Formula  Case  Method  Remark  Result
amorphous MoO3 with an OH density of 4.1 nm⁻², as a model of native Mo oxide  reaction Ru(tmm)(CO)3 → Ru(tmm)(CO)2* + CO (Ru(tmm)(CO)3 = tricarbonyl(trimethylenemethane)ruthenium) at a full inhibitor layer of butanethiol (bound by BuSH + OH* → C4H9S* + H2O; 4.1 per nm²), less one molecule per cell,, 1.46 nm² surface unit cell, gas-phase pressure of 10 Pa  transition-state theory on rev-vdW-DF2//r2SCAN+rVV10  not checked against measurements; from a constrained structure, not a true saddle; one patch of a glass that a learned potential made; with estimated vibrations  common logarithm of the net per-site reaction rate in s⁻¹ at 150 °C, competition from other reactions ignored -19.2; common logarithm of the net per-site reaction rate in s⁻¹ at 250 °C, competition from other reactions ignored -15.5; common logarithm of the net per-site reaction rate in s⁻¹ at 350 °C, competition from other reactions ignored -12.9
amorphous HfO2 film surface with an areal OH density of 6.7/nm²  trimethylindium adsorbed on a full inhibitor layer of (dimethylamino)trimethylsilane (bound by SiMe3(NMe2) + H* → SiC3H9* + C2H7N; 2.5 per nm²), 1.19 nm² supercell  transition-state theory on ωB97M-V//r2SCAN+rVV10  not checked against measurements; one patch of a glass that a learned potential made; with estimated vibrations  lg(k_des/s⁻¹), molecular desorption, T = 150 °C 10.6; lg(k_des/s⁻¹), molecular desorption, T = 250 °C 12.6
bare Cu(111)  H2O adsorbed on a full inhibitor layer of thiophene (bound by thiophene → C4H3S* + ½ H2; 4.7 per nm²), 1.48 nm² cell  transition-state theory on r2SCAN+rVV10  this method missed its lab check on layers' densities and losses; includes a rearrangement of the surface; the reference surface relaxed to a lower form  lg(k_des/s⁻¹), molecular desorption, T = 150 °C 12.9
clean TiN(100) surface  reaction WOCl4 → WOCl3* + Cl* at a full inhibitor layer of butanethiol (bound by BuSH → C4H9S* + ½ H2; 5.6 per nm²), less one molecule per cell,, 1.78 nm² supercell  r2SCAN+rVV10  not checked against measurements; other bonds change too; the inhibitors move aside, over an unknown barrier; the reference layer relaxed to a lower form; the top may be a constrained point on the way into the layer  E_TS − E(separated reactants) -0.20 eV; ΔE_TS = E_TS(with inhibitor) − E_TS(without inhibitor), best site on each surface 4.18 eV
Si(100)-(2×1), with one NH2 and one H on each dimer, and every NH2 on the same side of the row  reaction Si-H* + Ru(EtCp)2 → Si-Ru(EtCp)* + EtCpH (Ru(EtCp)2 = bis(ethylcyclopentadienyl)ruthenium) at a full inhibitor layer of butanethiol (bound by BuSH + NH2* → C4H9S* + NH3; 3.4 per nm²), less one molecule per cell,, 1.18 nm² cell  HSE06-D3(BJ)//r2SCAN+rVV10  not checked against measurements  energy change of reaction from isolated reactants to adsorbed products 0.14 eV
AlN(0001), with NH2 on three in four of the top Al atoms and NH3 on the rest, carrying the product of N-H* + Mo(NMe2)4 → N-Mo(NMe2)3* + HNMe2  reaction Mo(NMe2)3* + H2 → MoH(NMe2)2* + HNMe2, 1.00 nm² surface unit cell, gas-phase pressure of 10 Pa  transition-state theory on rev-vdW-DF2//r2SCAN+rVV10  not checked against measurements; the polar slab has an unscreened field; the precursor's own reaction is doubtful; the reference surface relaxed to a lower form  log10 of the rate constant of the reverse reaction in s⁻¹ at 250 °C 9.5
hydroxylated α-cristobalite SiO2(101) (4.9 single silanols/nm²)  reaction O-H* + Ru(tmm)(CO)3 → O-Ru(CO)3(tmm·H)* (Ru(tmm)(CO)3 = tricarbonyl(trimethylenemethane)ruthenium) at a full inhibitor layer of (dimethylamino)trimethylsilane (bound by SiMe3(NMe2) + H* → SiC3H9* + C2H7N; 2.5 per nm²), 1.63 nm² surface unit cell, gas-phase pressure of 10 Pa  transition-state theory on r2SCAN+rVV10  not checked against measurements; from a constrained structure, not a true saddle; with estimated vibrations  Arrhenius activation energy referenced to the adsorbed state at 250 °C 2.09 eV; log10 of the prefactor of the reaction from the adsorbed state in s⁻¹ at 250 °C 12.4; log10(k/s⁻¹) from the adsorbed state at 250 °C -7.7; log10 of the rate constant of the reverse reaction in s⁻¹ at 250 °C 5.0; log10(forward TOF / s⁻¹) at 250 °C, without the back reaction -17.6
native-oxide model for ruthenium consisting of a disordered RuO2 layer on Ru(0001) with 3.8 OH per square nanometre  H2 adsorbed on a full inhibitor layer of acetylacetone (enol) (bound by Hacac + OH* → C5H7O2* + H2O; 2.5 per nm²), 1.57 nm² surface unit cell, gas-phase pressure of 10 Pa  transition-state theory on r2SCAN+rVV10  this method missed its lab check on layers' densities and losses; may be too slow, as its settled product isn't used; one patch of a glass that a learned potential made  log10 of the equilibrium fractional coverage by the intact molecule at 250 °C, ignoring reactions -7.6
W (110), bare  reaction Hf(NMe2)4 → C8H23HfN4* + H* (by C-H scission; Hf(NMe2)4 = tetrakis(dimethylamido)hafnium) at a full inhibitor layer of hexanethiol (bound by HexSH → C6H13S* + ½ H2; 6.1 per nm²), 1.48 nm² surface unit cell, gas-phase pressure of 10 Pa  transition-state theory on r2SCAN+rVV10  not checked against measurements; from a constrained structure, not a true saddle; the inhibitors move aside, over an unknown barrier; with estimated vibrations  log10(k/s⁻¹) from the adsorbed state at 250 °C -88.4
amorphous Si3N4 with 4.3 NH2 and 4.3 NH per nm²  reaction [C7H5O2]* + Hf(NMe2)4 → NMe2* + [C7H5O2]Hf(NMe2)3 (Hf(NMe2)4 = tetrakis(dimethylamido)hafnium) at a full inhibitor layer of benzoic acid (bound by PhCOOH + NH2* → C7H5O2* + NH3; 4.3 per nm²), 1.16 nm² cell, gas at 10 Pa  transition-state theory on optB88-vdW//r2SCAN+rVV10  not checked against measurements; from a constrained structure, not a true saddle; its edge-sharing tetrahedra may be unusually reactive; one patch of a glass that a learned potential made; the slab has a lower form; with estimated vibrations  log10(k/s⁻¹) from the adsorbed state at 250 °C -87.8
Ru (0001), bare  (cyclopentadienyl)tris(dimethylamido)hafnium adsorbed on a full inhibitor layer of (dimethylamino)dimethyl(octyl)silane (bound by SiMe2(nOct)(NMe2) → SiC12H28N* + ½ H2; 1.9 per nm²), less one molecule per cell,, 1.57 nm² supercell  rev-vdW-DF2//r2SCAN+rVV10  not checked against measurements; a better pose may have been missed; the inhibitors move aside, over an unknown barrier; the reference layer relaxed to a lower form  non-dissociative adsorption energy (negative if bound) -1.12 eV
bare Rh(111)  reaction Ru(EtCp)2 → C14H17Ru* + H* (by C-H scission; Ru(EtCp)2 = bis(ethylcyclopentadienyl)ruthenium), 0.99 nm² cell, gas at 10 Pa  transition-state theory on r2SCAN+rVV10  this method missed its lab check on sticking probabilities; a higher saddle may lie on the way; crowded by its periodic images; r2SCAN+rVV10's magnetism here may be an artefact; with estimated vibrations  log10 of the rate constant of the reverse reaction in s⁻¹ at 250 °C 1.4; log10 of the reactive sticking coefficient at 250 °C 0.0
Mo (110), bare  reaction MoO2Cl2 → MoO2Cl2* (between the inhibitors) at a full inhibitor layer of hexanethiol (bound by HexSH → C6H13S* + ½ H2; 5.9 per nm²), 1.54 nm² supercell  rev-vdW-DF2//r2SCAN+rVV10  not checked against measurements; other bonds change too; the inhibitors move aside, over an unknown barrier  energy change of reaction from isolated reactants to adsorbed products -2.45 eV
bare amorphous Al2O3  reaction Ru(tmm)(CO)3 → RuC7H6O3* (in which its C bonds to the surface's O; Ru(tmm)(CO)3 = tricarbonyl(trimethylenemethane)ruthenium), 1.11 nm² cell  HSE06-D3(BJ)//r2SCAN+rVV10  not checked against measurements; one patch of a glass that a learned potential made  energy change of reaction from isolated reactants to adsorbed products -1.39 eV
hydroxylated monoclinic ZrO2(-111), with 4.5 bridging OH per nm², carrying the product of O-H* + Ru(dmpd)2 → O-Ru(dmpd)* + Hdmpd  H2 adsorbed, 1.33 nm² surface unit cell, gas-phase pressure of 10 Pa  transition-state theory on rev-vdW-DF2//r2SCAN+rVV10  not checked against measurements; includes a rearrangement of the surface; the precursor's own reaction is doubtful  log10 of the equilibrium fractional coverage by the intact molecule at 250 °C, ignoring reactions -8.3
Co (0001), bare  reaction [C3H9O3Si]* + HfCl4 → Cl* + [C3H9O3Si]HfCl3* at a full inhibitor layer of trimethoxy(propyl)silane (bound by Si(nPr)(OMe)3 → SiC6H15O3* + ½ H2; 1.4 per nm²), less one molecule per cell,, 1.47 nm² supercell  rev-vdW-DF2//r2SCAN+rVV10  not checked against measurements; a higher saddle may lie on the way; from a constrained structure, not a true saddle  E_TS − E(separated reactants) -2.13 eV